Calculated properties

| crystal | space group | method | d$_{NN}$(Y–I) [Å] | d$_{NN}$(Sn–I) [Å] | d$_{NN}$(Cs–I) [Å] |
|---|---|---|---|---|---|
| SnYCsI$_6$ | P312 | r2SCAN+rVV10 | 3.03 | 3.16 | 3.75 |